Task: estimate the rVV10 result for NbCoSe2 in P-4m2 (+2.4% biaxial strain in the (001) plane).
Answer: energy relative to the unstrained structure 9.207 meV per atom and average in-plane normal stress (+ tensile, − compressive) 2.796 GPa

Q: What does PET-OMat-S (machine-learned potential) give for rhombohedral magnesium aluminate in No. 160 (-3.6% uniaxial strain along [11-20], other dimensions held)?
A: The energy relative to the unstrained structure is 14.28 meV per atom and the σ (uniaxial, tension positive) is -13.54 GPa.

Task: estimate the BLYP result for rhombohedral AuRhO2 in No. 166 (+1.8% shear strain between [1-100] and [0001]).
Answer: energy relative to the unstrained structure 0.393 meV per atom and shear stress component 0.496 GPa

Q: What does rigid-ion Morse (force field) give for pyrochlore gadolinium stannate (+5.4% shear strain between [110] and [001])?
A: The energy relative to the unstrained structure is 10.55 meV per atom and the shear stress component is 4.655 GPa.

Task: estimate the PET-OMat-S (machine-learned potential) result for cubic Pd7Ge in No. 225 (+1.2% biaxial strain in the (001) plane).
Answer: energy relative to the unstrained structure 0.982 meV per atom and average in-plane normal stress (+ tensile, − compressive) 0.839 GPa

Task: estimate the PBEsol result for tetragonal strontium peroxide in No. 139 (-1% uniaxial strain along [100]).
Answer: energy relative to the unstrained structure 0.622 meV per atom and σ (uniaxial, tension positive) -1.464 GPa

Q: What does MACE-MPA-0 (machine-learned potential) give for orthorhombic MoFe2B4 in No. 71 (-2% biaxial strain in the (001) plane)?
A: The energy relative to the unstrained structure is 12.97 meV per atom and the average in-plane normal stress (+ tensile, − compressive) is -13.32 GPa.

Task: estimate the r2SCAN result for tetragonal silver lanthanum tungstate in No. 82 (+0.5% uniaxial strain along [110]).
Answer: energy relative to the unstrained structure 0.057 meV per atom and σ (uniaxial, tension positive) 0.446 GPa

Q: What does CHGNet 0.3.0 (machine-learned potential) give for V2MoO6 in P-31m (+3.6% biaxial strain in the (0001) plane, other dimensions held)?
A: The energy relative to the unstrained structure is 20.83 meV per atom and the average in-plane normal stress (+ tensile, − compressive) is 13.76 GPa.

Task: estimate the r2SCAN result for orthorhombic Si2CP4 in No. 41 (+1.8% shear strain between [010] and [100]).
Answer: energy relative to the unstrained structure 0.131 meV per atom and shear stress component 0.112 GPa

Task: estimate the rMS-RPBEl result for tetragonal La2Pd4Al3Si in No. 115 (+1.6% biaxial strain in the (100) plane).
Answer: energy relative to the unstrained structure 4.806 meV per atom and average in-plane normal stress (+ tensile, − compressive) 2.587 GPa

Task: estimate the PET-OMat-S (machine-learned potential) result for rhombohedral MgTi3Ru4 in No. 166 (+2% biaxial strain in the (0001) plane).
Answer: energy relative to the unstrained structure 9.660 meV per atom and average in-plane normal stress (+ tensile, − compressive) 5.157 GPa

Task: estimate the MACE-MPA-0 (machine-learned potential) result for cubic TiCo5 in No. 216 (+1.5% biaxial strain in the (001) plane).
Answer: energy relative to the unstrained structure 4.452 meV per atom and average in-plane normal stress (+ tensile, − compressive) 3.877 GPa

Task: estimate the PET-MAD-S 1.6 (machine-learned potential) result for Pb5CdSe3Te3 in P3m1 (-4.5% biaxial strain in the (11-20) plane).
Answer: energy relative to the unstrained structure 27.30 meV per atom and average in-plane normal stress (+ tensile, − compressive) -3.482 GPa

Task: estimate the EAM (force field) result for monoclinic Pt2CuAl in No. 10 (-2% uniaxial strain along [001]) (remark: doubtful: it relaxed to a cell whose proportions differ from the given one's by over 8%).
Answer: energy relative to the unstrained structure 3.171 meV per atom and σ (uniaxial, tension positive) -3.484 GPa

Task: estimate the Stillinger-Weber (force field) result for Hg3Zn3Se4Te2 in Cm (+1.6% biaxial strain in the (100) plane).
Answer: energy relative to the unstrained structure 3.581 meV per atom and average in-plane normal stress (+ tensile, − compressive) 1.299 GPa

Q: What does r²SCAN+rVV10 give for N-niobium pentoxide (-2.4% biaxial strain in the (001) plane) (remark: doubtful: the cell isn't fully relaxed)?
A: The energy relative to the unstrained structure is 19.36 meV per atom and the average in-plane normal stress (+ tensile, − compressive) is -9.196 GPa.

Q: What does MACE-MPA-0 (machine-learned potential) give for orthorhombic ordered Mg0.4Zn0.6S in No. 44 (-0.5% uniaxial strain along [010])?
A: The energy relative to the unstrained structure is 0.114 meV per atom and the σ (uniaxial, tension positive) is -0.344 GPa.

Q: What does PET-OMAD-S+D3(BJ) (machine-learned potential) give for La2CdPtO6 in R-3 (+2.4% uniaxial strain along [1-100])?
A: The energy relative to the unstrained structure is 1.838 meV per atom and the σ (uniaxial, tension positive) is 2.376 GPa.

Q: What does PET-OMat-S (machine-learned potential) give for Al4As3Sb in R3m (+2% uniaxial strain along [0001], other dimensions held)?
A: The energy relative to the unstrained structure is 3.868 meV per atom and the σ (uniaxial, tension positive) is 2.439 GPa.

Task: estimate the PET-MAD-S 1.6 (machine-learned potential) result for rock-salt tin telluride in No. 225 (-2.4% uniaxial strain along [001], other dimensions held).
Answer: energy relative to the unstrained structure 6.395 meV per atom and σ (uniaxial, tension positive) -2.744 GPa

Q: What does PBEsol give for orthorhombic Mg2AgF5 in No. 63 (+2% biaxial strain in the (001) plane, other dimensions held)?
A: The energy relative to the unstrained structure is 5.214 meV per atom and the average in-plane normal stress (+ tensile, − compressive) is 3.193 GPa.

Task: estimate the EAM (force field) result for tetragonal CoCuAuNi2 in No. 99 (-0.8% biaxial strain in the (001) plane).
Answer: energy relative to the unstrained structure 0.494 meV per atom and average in-plane normal stress (+ tensile, − compressive) -0.833 GPa

Q: What does Stillinger-Weber (force field) give for Cd4HgZnTe6 in P3m1 (+2% uniaxial strain along [0001])?
A: The energy relative to the unstrained structure is 2.297 meV per atom and the σ (uniaxial, tension positive) is 1.129 GPa.